Relaxed structures from a DFT study of these cases:
- C on N's site with added H near the interface of Al2O3 on GaN(0001)
- C on N's site near the interface of Al2O3 on GaN(0001)

They can include metastable forms and reference structures, such as a clean host or a free molecule. Learned potentials proposed many of the starting structures, and made any amorphous part.

A periodic cell (Al52CGa75H5N74O79), relaxed in r2SCAN:
286
Lattice="11.4785 0 0 -0.4415 11.47 0 -0.3313 -0.3754 23.6772" pbc="T T T"
N 7.865 5.499 0.036
N 0.797 10.088 0.033
N 8.744 2.459 0.107
N 2.529 4.008 0.077
N 10.957 4.787 0.121
N 6.967 8.555 0.148
N 6.543 0.174 0.227
N 0.34 1.688 0.187
N 4.751 6.266 0.167
N 1.688 7.064 0.249
N 3.908 9.367 0.187
N 10.049 7.833 0.291
N 9.158 10.889 0.282
Ga 5.163 1.485 0.668
Ga 2.162 2.196 0.698
Ga 7.358 3.739 0.67
Ga 4.315 4.47 0.749
Ga 2.547 10.628 0.742
Ga 8.304 0.734 0.847
Ga 10.479 3.01 0.765
Ga 1.228 5.245 0.799
Ga 9.58 6.005 0.802
Ga 6.559 6.752 0.769
Ga 3.485 7.575 0.818
Ga 0.346 8.358 0.831
Ga 5.673 9.83 0.823
Ga 10.97 11.337 0.795
Ga 8.689 9.084 0.884
N 5.191 1.445 2.658
N 2.118 2.204 2.668
N 10.509 2.974 2.717
N 7.402 3.731 2.669
N 4.313 4.492 2.71
N 1.234 5.266 2.741
N 6.538 6.789 2.728
N 2.545 10.623 2.707
N 10.962 11.374 2.737
N 8.295 0.694 2.773
N 9.621 6.018 2.752
N 3.444 7.564 2.754
N 0.363 8.331 2.766
N 8.733 9.091 2.806
N 5.656 9.857 2.759
Ga 3.438 0.938 3.337
Ga 5.647 3.217 3.328
Ga 6.515 0.189 3.361
Ga 0.361 1.697 3.354
Ga 8.733 2.487 3.364
Ga 2.555 3.978 3.357
Ga 10.949 4.75 3.385
Ga 7.848 5.5 3.356
Ga 4.77 6.275 3.354
Ga 1.68 7.045 3.395
Ga 10.07 7.805 3.393
Ga 6.966 8.57 3.401
Ga 3.877 9.359 3.368
Ga 0.802 10.11 3.404
Ga 9.187 10.886 3.395
N 6.527 0.185 5.309
N 3.432 0.936 5.296
N 0.356 1.689 5.311
N 8.747 2.471 5.319
N 5.652 3.225 5.288
N 2.549 3.981 5.315
N 10.952 4.747 5.339
N 7.86 5.516 5.307
N 4.771 6.29 5.308
N 1.677 7.039 5.344
N 10.081 7.809 5.345
N 6.981 8.589 5.342
N 3.877 9.358 5.32
N 9.195 10.881 5.342
N 0.792 10.097 5.35
Ga 5.194 1.449 5.942
Ga 7.415 3.738 5.947
Ga 4.323 4.5 5.921
Ga 6.545 6.797 5.943
Ga 3.445 7.567 5.949
Ga 5.649 9.872 5.948
Ga -0.078 -0.088 5.992
Ga 8.298 0.681 5.955
Ga 2.111 2.199 5.968
Ga 10.516 2.958 5.97
Ga 1.235 5.257 5.987
Ga 9.621 6.025 5.962
Ga 0.364 8.311 6.01
Ga 8.761 9.091 5.974
Ga 2.552 10.63 5.969
N -0.063 -0.102 7.947
N 8.304 0.67 7.906
N 5.181 1.454 7.889
N 2.102 2.195 7.928
N 10.523 2.943 7.929
N 7.421 3.742 7.896
N 4.32 4.514 7.866
N 9.618 6.025 7.911
N 6.564 6.819 7.885
N 3.454 7.578 7.898
N 8.786 9.09 7.924
N 5.654 9.889 7.892
N 2.539 10.632 7.915
N 1.226 5.249 7.957
N 0.386 8.287 7.976
Ga 6.524 0.212 8.544
Ga 8.741 2.451 8.534
Ga 5.641 3.238 8.499
Ga 2.58 3.968 8.537
Ga 4.796 6.301 8.475
Ga 6.995 8.622 8.51
Ga 3.884 9.383 8.513
Ga 3.429 0.932 8.579
Ga 0.355 1.666 8.625
Ga 10.901 4.74 8.557
Ga 7.856 5.53 8.553
Ga 1.731 7.023 8.613
Ga 10.084 7.786 8.599
Ga 0.802 10.079 8.623
Ga 9.204 10.882 8.577
N 5.625 3.272 10.425
N 4.827 6.329 10.398
N 6.994 8.682 10.443
N 6.5 0.281 10.489
N 3.404 0.933 10.533
N 8.724 2.453 10.47
N 2.598 3.959 10.5
N 10.818 4.712 10.529
N 7.825 5.535 10.515
N 3.898 9.457 10.452
N 9.218 10.9 10.525
N 0.343 1.649 10.624
N 10.053 7.767 10.551
N 0.795 10.054 10.583
C 1.71 7.035 10.675
Ga 7.387 3.727 11.046
Ga 1.145 5.121 10.964
Ga 3.633 7.686 11.03
Ga 10.449 2.91 11.142
Ga 4.369 4.575 11.061
Ga 6.548 6.877 11.072
Ga 8.773 9.126 11.098
Ga 5.669 9.967 11.055
Ga 8.282 0.681 11.175
Ga 5.148 1.537 11.159
Ga 2.126 2.205 11.207
Ga 2.536 10.629 11.206
Ga -0.071 -0.179 11.3
Ga 9.536 6.027 11.276
Ga 0.316 8.272 11.287
H 2.132 6.683 11.634
H 8.313 0.626 12.709
O 1.037 5.009 12.822
O 6.619 7.397 12.836
O 4.796 1.94 12.934
O 7.306 3.383 12.871
O 4.756 4.792 12.909
O 3.944 7.551 12.859
O 9.081 8.989 12.93
O 5.368 10.023 12.872
O 1.826 2.448 13.047
O 10.372 2.989 13.081
O 9.046 6.134 13.137
O -0.243 10.728 13.097
O 2.567 10.848 13.092
O 0.19 7.873 13.214
Al 5.592 3.317 13.74
Al 8.171 7.686 13.673
Al 0.485 3.575 13.792
Al 5.334 8.408 13.802
Al 8.706 2.904 13.888
Al 4.038 6.107 13.891
Al 0.799 6.369 13.934
Al 4.182 10.905 13.923
Al 10.578 9.227 14.078
Al 1.136 11.165 14.311
Al 2.828 2.415 14.532
O 2.423 6.217 14.711
O 8.638 1.331 14.754
O -0.308 5.226 14.836
Al 9.329 5.732 14.922
O 6.971 8.63 14.859
O 5.517 0.486 15.014
O 4.115 3.593 14.991
O 4.27 9.434 14.961
O 5.083 6.869 15.059
O 9.619 7.623 15.111
O 0.404 0.809 15.167
O 3.022 0.764 15.229
O 6.643 2.983 15.222
O 8.963 4.015 15.188
O 0.712 9.66 15.243
O 9.443 10.255 15.231
Al 10.135 0.515 15.369
O 1.349 3.162 15.361
Al 7.01 1.18 15.594
O 7.522 5.942 15.668
Al 7.959 9.649 15.953
Al 6.499 7.325 16.128
Al 7.45 4.221 16.294
Al 4.483 0.852 16.5
Al 2.428 6.507 16.469
Al 0.617 1.985 16.637
Al -0.155 5.075 16.636
Al 4.074 9.171 16.649
O 7.239 11.099 16.561
Al 4.335 3.971 16.718
O 10.315 1.453 16.844
O 2.591 8.229 16.825
O 0.752 6.514 16.865
Al 0.977 9.105 16.888
O 9.732 5.83 16.972
Al 9.611 7.614 17.024
O 7.963 8.281 17.095
O 6.136 1.451 17.21
O 3.803 2.38 17.285
O 5.325 8.065 17.346
O 5.912 4.524 17.369
O 3.221 5.23 17.392
O 10.767 8.899 17.436
O -0.008 3.565 17.513
O 3.97 10.761 17.456
O 8.494 3.824 17.778
Al 9.545 2.462 18.034
Al 7.133 0.375 18.081
O 1.495 1.397 18.117
O 1.554 9.858 18.474
Al 9.056 5.365 18.7
O 8.483 1.19 18.764
Al 3.304 2.33 18.978
O 9.692 7.231 19.012
Al 5.066 7.682 19.059
Al 10.263 9.304 19.118
Al 1.525 -0.017 19.204
Al 5.887 4.642 19.196
O 2.134 3.687 19.343
O 5.897 10.798 19.252
O -0.636 11.022 19.308
Al 0.306 3.472 19.384
Al 2.918 5.332 19.362
O 4.64 6.014 19.411
O 3.74 8.815 19.423
O 8.675 10.126 19.354
Al 4.082 10.656 19.356
O 10.555 2.202 19.504
O 10.702 4.965 19.455
O 1.663 6.649 19.45
O 3.389 0.609 19.597
Al 9.856 0.503 19.679
O 4.811 3.272 19.673
O 7.529 5.214 19.706
Al 1.937 8.451 19.651
Al -0.202 6.673 19.822
O 6.492 8.096 19.936
Al 7.106 9.69 19.863
O 0.111 8.509 20.082
O 1.576 -0.278 21.136
O 6.732 2.088 21.343
O 0.536 3.624 21.308
O 3.039 5.144 21.298
O 3.972 10.625 21.322
O 9.321 0.63 21.413
O 3.4 2.29 21.546
O 5.802 4.776 21.531
O 2.037 8.651 21.472
Al 5.24 2.943 21.555
O 8.961 3.86 21.578
Al 7.6 5.134 21.649
O 10.785 6.322 21.562
O 7.236 9.761 21.634
Al 3.161 0.46 21.675
O 8.02 6.923 21.724
O 4.827 7.644 21.742
O 10.021 9.264 21.74
Al 0.472 9.593 21.764
Al 8.348 2.135 21.896
Al 2.233 3.649 21.865
Al 10.607 4.521 21.914
Al 6.629 8.07 21.886
Al 4.473 5.899 21.983
Al 3.662 9.006 22.01
Al 9.627 7.528 22.143
Al 8.76 10.479 22.141
H -0.013 1.291 22.843
H 6.248 -0.231 22.883
H 1.354 6.715 22.906
N 3.094 0.513 23.648
N 5.262 2.867 23.645

A periodic cell (Al52CGa75H5N74O79, charge +1, net moment 1 μB), relaxed in r2SCAN:
286
Lattice="11.4785 0 0 -0.4415 11.47 0 -0.3313 -0.3754 23.6772" pbc="T T T"
N 7.857 5.495 0.04
N 0.792 10.085 0.038
N 8.736 2.455 0.111
N 2.523 4.003 0.076
N 10.95 4.783 0.12
N 6.536 0.17 0.232
N 0.333 1.684 0.186
N 4.747 6.262 0.169
N 6.961 8.552 0.152
N 3.903 9.362 0.189
N 1.682 7.059 0.251
N 10.041 7.831 0.296
N 9.151 10.888 0.286
Ga 5.156 1.481 0.667
Ga 2.156 2.191 0.691
Ga 7.351 3.736 0.669
Ga 4.31 4.465 0.742
Ga 2.542 10.625 0.737
Ga 8.296 0.73 0.847
Ga 10.472 3.005 0.759
Ga 1.221 5.239 0.792
Ga 9.572 6.001 0.795
Ga 6.554 6.748 0.767
Ga 3.479 7.57 0.811
Ga 0.34 8.354 0.828
Ga 5.667 9.826 0.822
Ga 10.963 11.334 0.792
Ga 8.681 9.083 0.882
N 5.183 1.436 2.664
N 2.11 2.193 2.667
N 10.5 2.964 2.715
N 7.394 3.724 2.675
N 4.308 4.483 2.708
N 1.226 5.256 2.74
N 9.609 6.01 2.748
N 6.531 6.783 2.731
N 2.539 10.617 2.706
N 10.952 11.369 2.738
N 8.286 0.686 2.778
N 3.436 7.557 2.754
N 0.353 8.325 2.768
N 8.721 9.087 2.808
N 5.648 9.85 2.762
Ga 3.431 0.929 3.336
Ga 5.64 3.208 3.327
Ga 2.551 3.965 3.343
Ga 4.764 6.264 3.345
Ga 6.506 0.18 3.364
Ga 0.353 1.691 3.351
Ga 8.725 2.478 3.364
Ga 10.935 4.741 3.37
Ga 7.839 5.493 3.355
Ga 1.672 7.036 3.383
Ga 10.055 7.797 3.379
Ga 6.956 8.563 3.402
Ga 3.869 9.354 3.361
Ga 0.795 10.108 3.394
Ga 9.178 10.879 3.394
N 6.516 0.173 5.317
N 3.422 0.922 5.301
N 0.346 1.683 5.314
N 8.735 2.459 5.323
N 5.642 3.214 5.292
N 2.546 3.963 5.303
N 10.929 4.734 5.326
N 7.847 5.507 5.311
N 4.764 6.277 5.302
N 1.663 7.027 5.339
N 10.057 7.798 5.333
N 6.966 8.58 5.349
N 3.867 9.35 5.316
N 0.783 10.098 5.342
N 9.184 10.872 5.346
Ga 5.182 1.438 5.946
Ga 7.404 3.729 5.949
Ga 4.313 4.491 5.92
Ga 1.217 5.227 5.939
Ga 6.531 6.787 5.948
Ga 3.443 7.559 5.924
Ga 11.388 -0.092 5.99
Ga 8.285 0.672 5.959
Ga 2.103 2.186 5.969
Ga 10.503 2.949 5.971
Ga 9.608 6.017 5.961
Ga 0.335 8.316 5.967
Ga 8.745 9.084 5.976
Ga 5.633 9.862 5.957
Ga 2.542 10.617 5.974
N -0.074 -0.111 7.949
N 8.292 0.655 7.913
N 5.172 1.439 7.894
N 2.097 2.179 7.932
N 10.513 2.93 7.932
N 7.414 3.73 7.9
N 4.313 4.504 7.867
N 1.203 5.191 7.906
N 9.609 6.016 7.915
N 6.547 6.806 7.894
N 3.443 7.555 7.875
N 0.352 8.288 7.923
N 8.773 9.078 7.93
N 5.633 9.87 7.906
N 2.531 10.608 7.928
Ga 1.687 6.964 8.423
Ga 8.733 2.438 8.541
Ga 5.634 3.223 8.503
Ga 2.578 3.952 8.539
Ga 4.779 6.288 8.497
Ga 6.984 8.607 8.521
Ga 3.869 9.347 8.546
Ga 6.511 0.194 8.556
Ga 3.423 0.914 8.588
Ga 0.349 1.656 8.631
Ga 10.889 4.723 8.567
Ga 7.846 5.518 8.56
Ga 10.075 7.776 8.603
Ga 0.784 10.067 8.618
Ga 9.194 10.87 8.584
H 1.636 8.027 9.984
N 5.625 3.257 10.426
N 4.818 6.321 10.417
N 6.493 0.262 10.501
N 3.392 0.931 10.541
N 8.737 2.451 10.476
N 2.589 3.997 10.497
N 10.859 4.737 10.534
N 7.82 5.527 10.521
N 6.99 8.671 10.452
N 3.876 9.393 10.485
N 9.221 10.891 10.531
N 0.345 1.643 10.625
C 1.73 7.117 10.589
N 10.053 7.758 10.564
N 0.787 10.023 10.596
Ga 1.194 5.253 10.967
Ga 10.468 2.931 11.147
Ga 7.386 3.717 11.052
Ga 4.372 4.565 11.075
Ga 6.537 6.873 11.094
Ga 3.557 7.607 11.147
Ga 8.758 9.127 11.119
Ga 5.644 9.943 11.072
Ga 8.277 0.68 11.185
Ga 5.14 1.527 11.173
Ga 2.12 2.232 11.206
Ga 2.537 10.618 11.224
Ga -0.074 -0.176 11.318
Ga 9.532 6.012 11.292
Ga 0.253 8.28 11.405
H 8.323 0.602 12.716
O 1.074 5.068 12.807
O 4.786 1.951 12.94
O 7.318 3.368 12.871
O 4.788 4.789 12.91
O 6.63 7.393 12.851
O 3.961 7.526 12.926
O 9.094 8.982 12.94
O 5.367 10.01 12.887
O 1.837 2.486 13.037
O 10.391 3.015 13.075
O 9.061 6.134 13.146
O -0.235 10.716 13.104
O 2.57 10.834 13.102
O 0.2 7.88 13.261
Al 5.606 3.315 13.748
Al 8.18 7.681 13.696
Al 0.505 3.619 13.786
Al 5.345 8.397 13.835
Al 8.725 2.911 13.892
Al 4.066 6.071 13.936
Al 4.185 10.893 13.943
Al 0.847 6.383 13.963
Al 10.572 9.233 14.131
Al 1.144 11.163 14.331
Al 2.841 2.423 14.524
O 8.648 1.335 14.749
O 2.452 6.2 14.746
O -0.278 5.226 14.831
Al 9.351 5.734 14.937
O 6.981 8.629 14.873
O 5.526 0.492 15.012
O 4.123 3.616 14.991
O 4.283 9.431 14.984
O 5.107 6.851 15.094
O 9.631 7.636 15.12
O 0.412 0.809 15.174
O 3.033 0.765 15.219
O 6.653 2.988 15.225
O 8.977 4.02 15.19
O 9.442 10.267 15.246
O 0.71 9.656 15.258
Al 10.143 0.528 15.381
O 1.362 3.167 15.35
Al 7.02 1.184 15.596
O 7.547 5.951 15.674
Al 7.961 9.654 15.97
Al 6.516 7.324 16.156
Al 7.459 4.229 16.295
Al 4.492 0.857 16.502
Al 2.448 6.516 16.494
Al 0.63 2.003 16.639
Al -0.126 5.09 16.639
O 7.243 11.107 16.568
Al 4.34 3.977 16.725
Al 4.088 9.178 16.674
O 10.324 1.485 16.84
O 0.757 6.556 16.84
O 2.609 8.235 16.842
Al 0.98 9.083 16.9
O 9.754 5.829 16.966
Al 9.616 7.613 17.043
O 7.97 8.283 17.108
O 6.142 1.459 17.21
O 3.805 2.384 17.276
O 5.918 4.534 17.369
O 3.218 5.225 17.413
O 5.337 8.072 17.366
O 10.764 8.905 17.444
O 0.037 3.589 17.517
O 3.976 10.772 17.466
O 8.5 3.832 17.778
Al 9.534 2.461 18.041
Al 7.128 0.38 18.088
O 1.51 1.403 18.12
O 1.553 9.854 18.48
Al 9.06 5.364 18.705
O 8.483 1.189 18.769
Al 3.292 2.326 18.967
O 9.691 7.22 19.01
Al 5.068 7.684 19.076
Al 10.27 9.32 19.122
Al 1.531 -0.016 19.205
Al 5.886 4.642 19.198
O 5.9 10.8 19.26
O -0.633 11.034 19.307
Al 0.31 3.475 19.387
O 2.137 3.683 19.365
Al 2.919 5.33 19.375
O 4.641 6.015 19.424
O 1.658 6.648 19.447
O 3.741 8.818 19.435
O 8.679 10.13 19.367
Al 4.085 10.66 19.368
O 10.555 2.208 19.5
O 10.7 4.962 19.468
O 3.388 0.61 19.605
Al 9.858 0.509 19.686
O 4.806 3.271 19.668
O 7.528 5.212 19.708
Al 1.937 8.451 19.657
Al -0.205 6.673 19.831
O 6.497 8.098 19.946
Al 7.108 9.693 19.87
O 0.105 8.51 20.088
O 1.575 -0.28 21.14
O 6.725 2.08 21.345
O 0.53 3.618 21.315
O 3.033 5.148 21.306
O 3.973 10.626 21.331
O 9.323 0.634 21.419
Al 5.234 2.938 21.546
O 5.798 4.77 21.534
O 2.034 8.647 21.477
O 3.403 2.289 21.557
O 8.954 3.857 21.582
Al 7.596 5.131 21.646
O 10.783 6.323 21.57
O 7.233 9.763 21.642
Al 3.159 0.46 21.674
O 8.017 6.92 21.732
O 4.826 7.643 21.747
O 10.02 9.265 21.748
Al 0.47 9.592 21.765
Al 8.341 2.133 21.897
Al 2.231 3.645 21.858
Al 10.601 4.519 21.909
Al 6.628 8.07 21.887
Al 4.473 5.897 21.981
Al 3.661 9.004 22.008
Al 9.623 7.529 22.146
Al 8.758 10.48 22.142
H -0.02 1.286 22.842
H 6.241 -0.234 22.887
H 1.347 6.712 22.908
N 3.09 0.509 23.651
N 5.259 2.861 23.651

A periodic cell (Al52CGa75H5N74O79, charge +1, net moment 1 μB), relaxed in r2SCAN:
286
Lattice="11.4785 0 0 -0.4415 11.47 0 -0.3313 -0.3754 23.6772" pbc="T T T"
N 7.858 5.499 0.041
N 0.794 10.089 0.035
N 8.741 2.459 0.112
N 2.527 4.015 0.069
N 10.951 4.789 0.122
N 6.54 0.176 0.225
N 0.335 1.691 0.186
N 4.745 6.268 0.167
N 6.961 8.555 0.151
N 3.902 9.367 0.186
N 1.682 7.067 0.253
N 10.041 7.835 0.303
N 9.153 10.889 0.289
Ga 5.161 1.487 0.665
Ga 2.158 2.203 0.689
Ga 7.357 3.741 0.675
Ga 4.311 4.472 0.748
Ga 2.544 10.632 0.739
Ga 8.3 0.736 0.849
Ga 10.475 3.013 0.766
Ga 1.223 5.248 0.796
Ga 9.574 6.005 0.805
Ga 6.553 6.752 0.772
Ga 3.479 7.576 0.817
Ga 0.341 8.361 0.835
Ga 5.669 9.832 0.818
Ga 10.967 11.341 0.793
Ga 8.681 9.085 0.89
N 5.193 1.454 2.655
N 2.116 2.216 2.659
N 10.505 2.984 2.717
N 7.401 3.74 2.676
N 4.311 4.5 2.709
N 1.23 5.274 2.74
N 6.535 6.796 2.733
N 2.546 10.633 2.705
N 10.959 11.385 2.738
N 8.293 0.702 2.775
N 9.616 6.025 2.757
N 3.441 7.571 2.754
N 0.358 8.34 2.771
N 8.728 9.097 2.812
N 5.657 9.864 2.756
Ga 3.438 0.954 3.323
Ga 0.36 1.713 3.343
Ga 5.645 3.228 3.325
Ga 6.513 0.195 3.358
Ga 8.732 2.495 3.364
Ga 2.553 3.988 3.351
Ga 10.945 4.76 3.384
Ga 7.845 5.51 3.362
Ga 4.768 6.282 3.354
Ga 1.678 7.053 3.388
Ga 10.064 7.811 3.391
Ga 6.962 8.577 3.405
Ga 3.879 9.366 3.357
Ga 0.802 10.122 3.394
Ga 9.182 10.892 3.389
N 6.527 0.195 5.309
N 3.436 0.964 5.283
N 0.356 1.716 5.302
N 8.748 2.482 5.323
N 5.651 3.244 5.289
N 2.547 4.001 5.312
N 10.946 4.765 5.341
N 7.86 5.533 5.32
N 4.768 6.304 5.31
N 1.673 7.056 5.341
N 10.076 7.818 5.35
N 3.886 9.367 5.308
N 0.797 10.122 5.346
N 9.188 10.887 5.338
N 6.983 8.598 5.352
Ga 5.199 1.466 5.93
Ga 7.415 3.751 5.943
Ga 4.32 4.516 5.921
Ga 3.443 7.583 5.941
Ga 5.651 9.882 5.949
Ga 2.575 10.653 5.93
Ga 11.391 -0.057 5.954
Ga 8.298 0.692 5.95
Ga 2.112 2.221 5.959
Ga 10.515 2.979 5.971
Ga 1.23 5.271 5.978
Ga 9.62 6.037 5.976
Ga 6.537 6.809 5.95
Ga 0.359 8.332 5.98
Ga 8.761 9.1 5.979
N -0.079 -0.052 7.906
N 8.311 0.677 7.906
N 5.199 1.474 7.878
N 2.105 2.225 7.927
N 10.524 2.971 7.937
N 7.425 3.755 7.895
N 4.315 4.536 7.873
N 1.217 5.276 7.947
N 9.62 6.043 7.941
N 6.549 6.832 7.902
N 3.433 7.599 7.893
N 8.794 9.093 7.943
N 5.658 9.895 7.9
N 2.584 10.67 7.872
N 0.365 8.352 7.96
Ga 6.529 0.22 8.539
Ga 8.743 2.462 8.527
Ga 5.643 3.257 8.487
Ga 2.571 4.006 8.539
Ga 4.771 6.326 8.488
Ga 6.997 8.63 8.519
Ga 3.886 9.389 8.521
Ga 0.827 10.169 8.476
Ga 3.448 0.97 8.553
Ga 0.357 1.696 8.614
Ga 10.914 4.758 8.587
Ga 7.844 5.539 8.55
Ga 1.695 7.059 8.589
Ga 10.098 7.8 8.616
Ga 9.212 10.891 8.569
N 5.626 3.281 10.412
N 4.774 6.359 10.418
N 0.91 10.277 10.426
N 6.513 0.275 10.487
N 3.437 1 10.507
N 8.731 2.451 10.464
N 2.599 3.996 10.515
N 7.77 5.525 10.516
N 7.015 8.682 10.458
N 3.902 9.442 10.466
N 9.245 10.881 10.524
N 0.352 1.648 10.618
N 10.849 4.716 10.575
C 1.682 7.066 10.617
N 10.049 7.714 10.609
H 0.865 9.276 10.605
Ga 7.376 3.705 11.049
Ga 10.457 2.902 11.144
Ga 4.381 4.585 11.062
Ga 1.193 5.171 11.078
Ga 6.509 6.897 11.089
Ga 3.503 7.681 11.112
Ga 8.782 9.129 11.137
Ga 5.674 9.96 11.065
Ga 8.295 0.677 11.169
Ga 5.178 1.552 11.15
Ga 2.127 2.228 11.205
Ga 2.638 10.714 11.191
Ga -0.065 -0.171 11.3
Ga 9.46 5.931 11.298
Ga 0.17 7.711 11.64
H 8.353 0.594 12.701
O 6.641 7.413 12.849
O 4.814 1.892 12.931
O 7.301 3.332 12.866
O 4.825 4.764 12.9
O 1.042 5.046 12.918
O 3.993 7.562 12.88
O 5.389 10.041 12.885
O 1.815 2.446 13.04
O 9.136 8.959 12.956
O 10.353 2.941 13.072
O -0.187 10.648 13.054
O 2.585 10.86 13.072
O 9.022 6.103 13.152
O 0.192 7.747 13.459
Al 5.593 3.271 13.748
Al 8.19 7.677 13.706
Al 0.448 3.559 13.8
Al 5.359 8.431 13.825
Al 8.694 2.865 13.887
Al 4.146 6.096 13.864
Al 4.191 10.919 13.927
Al 10.593 9.232 14.147
Al 0.856 6.271 14.266
Al 1.149 11.178 14.301
Al 2.811 2.411 14.533
O 2.596 6.114 14.701
O 8.615 1.298 14.754
O -0.397 5.029 14.815
Al 9.299 5.676 14.935
O 6.992 8.641 14.876
O 5.503 0.482 15.042
O 4.119 3.551 14.99
O 4.27 9.44 14.97
O 0.38 0.811 15.127
O 5.138 6.877 15.066
O 9.579 7.581 15.134
O 3.003 0.754 15.222
O 6.614 2.956 15.238
O 8.891 3.976 15.195
O 0.717 9.688 15.252
O 9.457 10.252 15.265
Al 10.123 0.525 15.379
O 1.349 3.148 15.363
Al 6.996 1.169 15.617
O 7.54 5.931 15.746
Al 7.962 9.655 15.981
Al 6.52 7.332 16.158
Al 7.417 4.193 16.317
O 0.791 6.503 16.343
Al 2.539 6.505 16.419
Al 4.466 0.849 16.519
Al 0.624 1.981 16.64
Al -0.129 5.023 16.595
O 7.234 11.099 16.58
Al 4.317 3.943 16.719
Al 4.081 9.175 16.662
O 10.312 1.499 16.826
O 2.597 8.215 16.838
Al 0.997 9.124 16.885
O 9.807 5.809 17.003
Al 9.595 7.584 17.03
O 7.966 8.289 17.121
O 6.124 1.444 17.235
O 3.784 2.366 17.307
O 5.887 4.501 17.379
O 3.193 5.206 17.402
O 5.323 8.062 17.358
O 10.807 8.82 17.44
O 0.067 3.583 17.541
O 3.958 10.757 17.469
O 8.493 3.819 17.788
Al 7.116 0.364 18.103
O 1.478 1.358 18.097
Al 9.517 2.441 18.053
O 1.552 9.851 18.474
Al 9.055 5.344 18.718
O 8.478 1.167 18.773
Al 3.337 2.33 19.02
O 9.671 7.215 19.024
Al 5.059 7.675 19.073
Al 10.261 9.284 19.111
Al 1.519 -0.025 19.202
Al 5.878 4.638 19.208
O 1.605 6.636 19.337
O 8.673 10.107 19.346
O 5.888 10.776 19.263
O -0.642 11.001 19.291
Al 0.307 3.46 19.402
O 2.141 3.666 19.375
Al 2.898 5.327 19.355
O 4.621 6.006 19.404
O 3.725 8.8 19.423
Al 4.072 10.643 19.372
O 10.553 2.187 19.498
O 10.689 4.949 19.491
O 3.382 0.603 19.605
Al 1.921 8.439 19.64
Al 9.857 0.482 19.687
O 4.825 3.259 19.688
O 7.52 5.206 19.71
Al -0.235 6.666 19.849
O 6.491 8.08 19.94
Al 7.107 9.672 19.866
O 0.1 8.497 20.088
O 1.568 -0.292 21.133
O 6.73 2.075 21.35
O 0.525 3.611 21.317
O 3.009 5.173 21.288
O 3.957 10.612 21.323
O 9.321 0.622 21.416
O 3.398 2.291 21.542
O 5.789 4.776 21.532
O 2.027 8.62 21.463
Al 5.245 2.936 21.572
O 8.951 3.855 21.582
O 10.781 6.323 21.582
O 7.236 9.752 21.634
Al 3.152 0.456 21.675
Al 7.591 5.13 21.658
O 8.016 6.917 21.731
O 4.821 7.641 21.739
O 10.017 9.259 21.747
Al 0.466 9.582 21.767
Al 8.346 2.128 21.902
Al 2.229 3.654 21.854
Al 10.597 4.515 21.916
Al 6.624 8.064 21.892
Al 4.459 5.899 21.983
Al 3.65 8.994 22.009
Al 8.755 10.473 22.149
Al 9.617 7.528 22.159
H -0.021 1.295 22.842
H 6.248 -0.228 22.881
H 1.348 6.721 22.91
N 3.091 0.516 23.645
N 5.26 2.869 23.648
